First-principles data

DFT-HSE06 run on rhombohedral rubidium manganese sulfide (RbMn4S8) (R-3m) finished: calculated band gap E_g = 0.23 eV
r²SCAN+rVV10 run on monoclinic Pd(NO3)2 (P21/c), 300 K finished: frequency ω at which the normalized cumulative κ_L reaches 50% = 55 cm-1, frequency ω at which the normalized cumulative κ_L reaches 90% = 151 cm-1
DFT-r2SCAN run on tetragonal lithium iridium germanide (LiIrGe) (P4/nmm) finished: Ir NQCC (absolute value) = 459 MHz, highest Ir NQR frequency = 229 MHz
r²SCAN + SOC run on hexagonal intermetallic HfMn2 (P63/mmc) finished: μ_orb of Hf (spins ∥ c) = -0.014 μ_B, Hf orbital moment for magnetization along the a axis = -0.031 μ_B
r²SCAN+U run on Rb3UF7 (Cm) finished: rms displacement of F along the a axis at 298 K = 0.159 Å, b-axis RMS displacement of F at 298 K = 0.176 Å, root-mean-square displacement of fluorine along the c axis at 298 K = 0.171 Å
HSE06 + SOC run on C8H7CuO2S (Pc), electrons finished: maximum power factor per unit relaxation time (PF/τ) at 300 K = 3.4 ×10¹⁰ W/(m K² s), maximum power factor per unit relaxation time (PF/τ) at 600 K = 7.8 ×10¹⁰ W/(m K² s), maximum power factor per unit relaxation time (PF/τ) at 900 K = 11 ×10¹⁰ W/(m K² s)
DFT-r2SCAN run on monoclinic intermetallic Y2PtSn2 (C2/m) finished: V_zz at the Pt nucleus = -10.3 ×10²¹ V/m², (V_xx − V_yy)/V_zz at the Pt site = 0.94
DFT-r2SCAN run on a-Zr0.6Ta0.14B0.26 (remark: a learned potential made the glass; the density missed its lab check) finished: mean coordination by solid-angle shells = 11.637, mean bond length by solid-angle shells = 2.937 Å
r²SCAN + SOC run on tetragonal intermetallic MnPd3Zn2 (P4/mmm) finished: μ_orb of Mn (spins ∥ c) = 0.012 μ_B, Mn orbital moment for magnetization along the a axis = 0.013 μ_B
r²SCAN+U run on monoclinic Co(BF4)F (C2/c) finished: rms displacement of F along the a axis at 298 K = 0.144 Å, b-axis RMS displacement of F at 298 K = 0.165 Å, root-mean-square displacement of fluorine along the c axis at 298 K = 0.157 Å
DFT-r2SCAN run on orthorhombic intermetallic Pd3Au2Ga8 (Cmmm), 197Au Mössbauer spectrum finished: ΔE_Q(Au) = 0.64 mm/s, V_zz at the Au nucleus = 6.05 ×10²¹ V/m², (V_xx − V_yy)/V_zz at the Au site = 0.08
DFT-r2SCAN run on orthorhombic Ag2AuSbS4 (Pmn21), 197Au Mössbauer spectrum finished: ΔE_Q(Au) = -4.37 mm/s, V_zz at the Au nucleus = -40.7 ×10²¹ V/m², (V_xx − V_yy)/V_zz at the Au site = 0.26
r²SCAN + SOC run on orthorhombic lead oxide (Pb3O4) (Pbam) finished: undoped Seebeck coefficient at 600 K = 12 μV K⁻¹
DFT-r2SCAN run on Mg6Ir2Pt (P-3m1), 193Ir Mössbauer spectrum finished: ΔE_Q(Ir) = -0.53 mm/s, V_zz at the Ir nucleus = -3.45 ×10²¹ V/m², (V_xx − V_yy)/V_zz at the Ir site = 0.00
DFT-r2SCAN run on tetragonal intermetallic LaAuZn3 (I4mm), 197Au Mössbauer spectrum finished: ΔE_Q(Au) = -0.72 mm/s, V_zz at the Au nucleus = -6.80 ×10²¹ V/m², (V_xx − V_yy)/V_zz at the Au site = 0.00
HSE06 + SOC run on Mo2TeSe2S (P3m1), electrons finished: Seebeck coefficient at 600 K and a carrier concentration of 1e+20 cm⁻³ = 4 μV K⁻¹
r²SCAN + SOC run on monoclinic intermetallic Pd3Pt7 (C2/m) finished: magnetic anisotropy constant K = 0.70 MJ/m³, magnetocrystalline anisotropy (MCA) = 0.067 meV per magnetic atom, anisotropy field = 8.8 T, magnetic hardness parameter κ = 4.67, theoretical maximum energy product = 8 kJ/m³
r²SCAN + SOC run on Sr3MnHf2O9 (P-3m1) finished: Mn orbital moment for magnetization along [−0.14 −0.29 1] = -0.021 μ_B
DFT-r2SCAN run on Ba6AgP (P-31c) finished: Ba 5p orbital occupancy per atom = 6.0, mean energy of the filled barium 5p states measured from the Fermi level = -14.61 eV, Ag 4d orbital occupancy per atom = 9.9, mean energy of the filled silver 4d states measured from the Fermi level = -4.94 eV, P 3p orbital occupancy per atom = 5.0, mean energy of the filled phosphorus 3p states measured from the Fermi level = -2.07 eV
r²SCAN+rVV10 run on NbAs (001) [I41md]/LiF (100) [Fm-3m] interface (remark: this method failed a lab check: work of separation) finished: work of separation = 0.28 J/m^2
DFT-r2SCAN run on orthorhombic intermetallic YAuGa4 (Cmcm), 197Au Mössbauer spectrum finished: ΔE_Q(Au) = 0.45 mm/s, V_zz at the Au nucleus = 4.06 ×10²¹ V/m², (V_xx − V_yy)/V_zz at the Au site = 0.57
r²SCAN + SOC run on beta-TcCl3 finished: magnetic anisotropy constant K = 0.21 MJ/m³, magnetocrystalline anisotropy (MCA) = 0.11 meV per magnetic atom
r²SCAN with HSE06 band edges run on trigonal BaGe4O9 (P321), native Ba interstitial, at the allowed chemical potentials that minimize its formation energy finished: formation energy E_f of the defect with charge +2 for a Fermi level at the top of the valence band = -4.00 eV, formation energy E_f of the defect with charge 0 for a Fermi level at the top of the valence band = 4.40 eV
r²SCAN + SOC run on tetragonal yttrium titanium manganese silicide (Y2TiMnSi2) (P-4m2) finished: μ_orb of Y (spins ∥ c) = -0.005 μ_B, μ_orb of Ti (spins ∥ c) = -0.020 μ_B, μ_orb of Mn (spins ∥ c) = 0.013 μ_B, Y orbital moment for magnetization along the a axis = -0.010 μ_B, Ti orbital moment for magnetization along the a axis = -0.020 μ_B, Mn orbital moment for magnetization along the a axis = 0.007 μ_B